DFT results

At the r2SCAN level, ordered Ba₁.₅Ca₀.₅Si (space group Ibam, #72) shows an electron mass (along a) of 0.13 m_e, an electron mass (along c) of 0.15 m_e and an electron mass (along b) of 1.1 m_e.